Compound	Symmetry	System	Functional	Remark	Result
SrTiO₃/BaZrO₃ superlattice (perovskite structure, (001) orientation)	-	alternating 2 and 2 cation planes, zero stress	DFT (LDA)	not checked against measurements	energy of formation from the perovskites, 0.5 SrTiO₃ + 0.5 BaZrO₃ 137.5 meV per formula unit
amorphous HfO₂ surface with OH at an areal density of 6.7 nm⁻²	-	N atom (bonded to 2 C and Si, and to Hf of the surface) of intact adsorbed SiMe3(NMe2), at a coverage of 0.84/nm²	r²SCAN+rVV10	one small patch, and a learned potential made the glass	d(N–C) 1.48 Å; d(N–Si) 1.81 Å; interatomic distance of the N-Hf bond (adsorbate to substrate) 2.67 Å; height above the topmost non-hydrogen atom of the adsorbate-free surface -1.0 Å
clean Ge(001)-2x1	-	reaction BH3(g) → BH2* + H* (dissociative adsorption; BH2 goes to the Ge atom and H to the Sn atom) at neighbouring atoms of two dimers in one row (bare Ge and bare Sn), cell cross-section 2.56 nm² parallel to the surface	r²SCAN+rVV10	-	B-Ge bond length of the newly formed bond in the product 1.98 Å; H-Sn bond length of the newly formed bond in the product 1.73 Å
pair of neutral N and Si atoms in vacuum	-	energies in the center-of-mass system, collision at zero impact parameter, lowest state found	scalar-relativistic PBE0	not checked against measurements; the basis may hold a barely bound electron too tightly	internuclear separation at closest approach for E = 3000 eV 0.1746 Å
4-atom Sb cluster on a free-standing MoS₂ monolayer with 1/16 of the top-layer S atoms removed	-	most stable structure located, not reacted with the substrate	rev-vdW-DF2	the same calculation in r2SCAN+rVV10 missed its lab check; each separated part has a vacancy of its own; a cluster changed between flat and heaped in this method; the flat form isn't level	energy gain per atom on clustering of isolated adatoms (positive if clustering is favourable) -0.60 eV; dissociation energy for loss of one atom as an isolated adatom -0.04 eV; reaction energy for dissociation into adsorbed fragments of 2 and 2 atoms 1.09 eV
SiO2	-	recoiling O atom, α-quartz structure, bonded to 2 Si, 180-atom cell at 0 K, kicked along [-0.37 -0.63 1 -0.83], 23° from pointing at a bonded neighbour, on a line that passes 0.6 Å from the Si atom 1.5 Å ahead, one trajectory after a recoil of 35.7 eV	HSE06 on r²SCAN geometries	not checked against measurements	E_stored (relaxed defect configuration) 5.41 eV
gas-phase reaction AlHF2 → AlF2 + H	-	-	RPBE//PBE0-D3(BJ)	not checked against measurements	enthalpy of reaction at 298 K 327.5 kJ mol⁻¹
amorphous InGaZnO₄ surface with OH at an areal density of 6.9 nm⁻²	-	Al atom (in AlClHO; bonded to O and Cl, and to 2 O of the surface) of the adsorbed product of the step O-AlMeCl* + H2O → O-AlCl(OH)* + CH4 (earlier: AlMe2Cl monomer binds at O-H and loses Me as CH4), at a coverage of 0.86/nm²	HSE06 ΔSCF on r²SCAN+rVV10 geometries	not checked against measurements; one small patch, and a learned potential made the glass; the surface is metastable, as it has a lower form; the product may have lower forms	Al 2p3/2 binding energy shift relative to Al bonded to 2 C and Cl in gas-phase AlMe2Cl -1.19 eV
amorphous La2O3	-	one H2O molecule, at one cell's lowest site, centred 2.64 Å from the nearest atom of the undisturbed glass, closest contact H to O 1.54 Å	r²SCAN on r²SCAN+rVV10 geometries	not checked against measurements; a learned potential made the glass; for the intact gas, which may also react with the glass; a structure isn't fully relaxed	binding energy of the dissolved species in the host (free gas as zero, negative if bound) -1.26 eV
elementary step AlBr₂Cl* + * → AlBr₂* + Cl* on Al₃Ta(110) with Al termination	-	-	harmonic transition-state theory on RPBE//rev-vdW-DF2	no saddle was found on the path	log10 of the rate constant of the forward reaction in s⁻¹ at 200 °C 10.2; log10 of the rate constant of the forward reaction in s⁻¹ at 300 °C 10.9; log10 of the rate constant of the forward reaction in s⁻¹ at 400 °C 11.3; base-10 logarithm of the reactive sticking coefficient at 300 °C 0.0
H-containing amorphous SiOCN (11 at.% H, simulated as Si₄₀O₄₀N₁₈C₁₀H₁₄)	-	reaction Si-N + NH3 → Si-NH2 + H-N of one molecule with one Si-N bond, at one 1.75 Å bond picked for a low transition state and for a low product, with the attacked Si bonded to 2 O and 2 N, and the leaving N to 3 Si at angles of 125° and 126° to the bond	r²SCAN on r²SCAN+rVV10 geometries	barely checked against measurements; the glass is a bond-switching model; probably about 0.2 eV too low, to judge by coupled cluster on molecules	ΔE‡ (relative to the separated gas molecule and glass) 0.68 eV; activation barrier ΔE‡ referenced to the molecule's most stable precursor state at the bond 1.12 eV
cleavage of the Ge–H bond in the GeH(SiH₃)(OH)–H cluster model of SiGe by OH⁻ in aqueous solution	-	explicit solvation by 3 further H2O, 1 mol dm⁻³ etchant, by an associative mechanism	DLPNO-CCSD(T)/CBS//B3LYP-D4 plus ωB97M-V/SMD solvation	this method missed its lab check; no saddle was found, so a constrained structure stands in for it	Gibbs energy at 25 °C of the second transition state, where the germanium–hydrogen bond breaks, referenced to infinitely separated reactants 112.8 kJ mol⁻¹
CH₃C(CH₂)OH* → CH₃C(CH)OH* + H* on Cu(111)	-	-	rev-vdW-DF2	not checked against measurements	ΔEr (each adsorbed species calculated separately) 0.48 eV
free-standing rs-MgO(110) (bulk space group Fm-3m, thickness of 16 cation layers)	-	clean surface	r²SCAN+rVV10	not checked against measurements	CN_eff (cation layer 1 from the surface, two-face average) 3.9; CN_eff (cation layer 2 from the surface, two-face average) 5.9; CN_eff (cation layer 3 from the surface, two-face average) 6.0; CN_eff (cation layer 4 from the surface, two-face average) 6.0; CN_eff (cation layer 5 from the surface, two-face average) 6.0; CN_eff (cation layer 6 from the surface, two-face average) 6.0
gas-phase reaction SiMe(OMe)3 → SiMe(OMe)2 + OMe	-	-	a collision-limit estimate on PBE0-D3(BJ)	not checked against measurements	upper-bound log10 k(p→∞) at 200 °C, with k in s⁻¹ -33.7; upper-bound log10 k(p→∞) at 300 °C, with k in s⁻¹ -24.5; upper-bound log10 k(p→∞) at 400 °C, with k in s⁻¹ -18.0
lone iridium adatom on suspended monolayer graphene with a subnanometre pore of one missing C6 ring, its 6 rim atoms replaced by oxygen	-	-	HSE06+rVV10 on r²SCAN+rVV10 geometries	not checked against measurements; assumes that the spin changes freely; a lower state that displaces an atom of the sheet isn't counted	trans-sheet penetration energy barrier measured from the deepest adsorption or binding site 1.79 eV
C	Fd3̄m	carbon recoil atom, 4-fold coordinated by C, 184 atoms in the cell, 0 K, knock-on direction ≈3° from [111] and 3° from an outward bond vector, C atom 1.5 Å ahead and 0.1 Å off that line, one run with recoil energy 35.7 eV	RPBE on r²SCAN geometries	not checked against measurements; run without spin, though a magnetic state lies lower	E_stored (relaxed defect configuration) 16.25 eV
p(2×2)-O/Ir(111) (0.25 ML, fcc hollow)	-	O atom (bonded to O, and to 2 Ir of the surface) of intact adsorbed O2, at a coverage of 0.98/nm²	RPBE ΔSCF on r²SCAN+rVV10 geometries	not checked against measurements	ΔBE(O 1s) vs. O bonded to 2 H in gas-phase H₂O, after adding the work function Φ of the adsorbate-free surface -3.06 eV
reaction 2 Co(CO)3(NO)(g) + 9 AlH(CH3)2(g) → Co2Al9(s) + 2 HCN(g) + 8 CO(g) + 19/2 H2(g) + 14 CH3(g)	-	-	optB88-vdW//rev-vdW-DF2	this method missed its lab check, putting depositions too far uphill	electronic contribution to the reaction energy 26.18 eV; ΔrG at 200 °C, pi = 1 bar for every gas 11.20 eV; ΔrG at 300 °C, pi = 1 bar for every gas 8.56 eV; ΔrG at 400 °C, pi = 1 bar for every gas 5.93 eV
pyridine adsorbed on β-Si3N4(0001) with 6.0 NH2 and 6.0 NH per nm²	-	coverage 0.67 × 10¹⁴ cm⁻², molecular state	RPBE-D3//r²SCAN+rVV10	not checked against measurements	E_ads (negative for stable adsorption) -0.43 eV
LiLaBi₂	P4/nmm	after r2SCAN structural relaxation	r²SCAN + Boltzmann transport with a constant mean free path	this method missed its lab check; without dispersion, so weakly bound layers or chains may lie too far apart; the bands' parts of the mean Hall coefficient nearly cancel, so unequal scattering could change even its sign; so anisotropic that a polycrystal's value can lie far from the mean	Hall carrier concentration nH at 295 K (from the magnitude of the mean RH) 9.64 ×10²² cm⁻³; 295 K Hall mobility per nm of MFP 0.234 cm²/(V s)
clean W(110)	-	inhibitor layer of methanesulfonic acid (bound by MeSO3H → CH3SO3* + ½ H2), cell footprint 1.48 nm²	rev-vdW-DF2//r²SCAN+rVV10	r2SCAN+rVV10 missed its lab check on layers' densities and losses	incremental reaction energy per molecule from 0 to 0.7 molecules per nm² -2.42 eV; incremental reaction energy per molecule from 0.7 to 1.3 molecules per nm² -2.42 eV; incremental reaction energy per molecule from 1.3 to 2 molecules per nm² -2.31 eV; incremental reaction energy per molecule from 2 to 2.7 molecules per nm² -2.39 eV; incremental reaction energy per molecule from 2.7 to 3.4 molecules per nm² -2.55 eV; incremental reaction energy per molecule from 3.4 to 4 molecules per nm² -2.48 eV
a-In–Ga–Zn–O with cation ratio In:Ga:Zn = 1:1:2	-	O atom (neighbours Zn at 1.98 Å (which has 5 O), Zn at 2.03 Å (3 O), Ga at 2.05 Å (5 O), In at 2.09 Å (4 O); 2.38 Å from the defect) at an O vacancy holding one H (charge 0; as H on metal; the missing O was bonded to 1 In and 2 Zn; nearest metals In at 1.6 Å, Zn at 2.2 Å, Zn at 2.4 Å, Zn at 3.1 Å and Ga at 3.4 Å)	DFT (r2SCAN)	a learned potential made the glass; it may ionize in a larger cell; this form is never the stable one in HSE06	spin-up minus spin-down s-electron count in the atomic PAW sphere 0.005 electrons; l = 1 projected spin population in the atom's PAW augmentation sphere 0.080 electrons
Hf₀.₅Zr₀.₅O₂ (polar orthorhombic Pca2₁) doped with La on 6.25% of the cation sublattice and charge-balanced by vacancies on 1.56% of O sites	-	(111) thin film, +2% epitaxial strain, one Hf₁₅Zr₁₅La₂O₆₃ SQS supercell, lowest unconstrained path found for ferroelectric switching of 32 f.u.	DFT (LDA)	not checked against measurements	ΔEsw (switching barrier) 14.3 meV per formula unit